[r2SCAN+rVV10 on rescaled r2SCAN geometries] AuAl2 in Fm-3m, P trapped at a vacancy of Au, P next to 8 Al (remark: not checked against measurements; the lowest interstitial has a host atom off its site, which may take a high barrier to reach; in the undisturbed crystal it would dissolve less, bind to vacancies more strongly and perhaps move faster): interstitial P–vacancy binding energy without zero-point correction (positive = attractive) = 3.84 eV, Eb(P–vacancy) for interstitial P (positive = bound, incl. r²SCAN ZPE) = 3.84 eV